Simulation summary

Rh(cod)Cp adsorbed on Rh(111) precovered with 3.8 NH per nm², 1.57 nm² cell, cod: 1,5-cyclooctadiene / r2SCAN+rVV10//rev-vdW-DF2 (remark: the same calculation in rev-vdW-DF2 missed its lab check on clean surfaces; the slab's lower magnetic state isn't used; it binds differently on the clean surface) / change in adsorption energy from the clean surface (positive if weaker): 0.70 eV